crystal  space group  system  functional  γ_surf [J m-2]
CaMg4Zn  Pmma  (211) face  DFT-r2SCAN  0.74
Ir3Au2  R-3m  (01-12) face  DFT-r2SCAN  1.63
Sr2CaSn5  Cmcm  (101) face  DFT-r2SCAN  0.53
Fe5B2  C2/c  (30-1) face  r²SCAN+rVV10  3.04
Zr2FeNi6  C2/m  (001) face  DFT-r2SCAN  2.22
Nb3Ni  Pm-3n  (100) surface, no spin  DFT-r2SCAN  2.57
Ti3PtN  R-3c  (10-14) face  DFT-r2SCAN  2.33
CaNi4P2  P42/mnm  (211) face, no spin  DFT-r2SCAN  1.41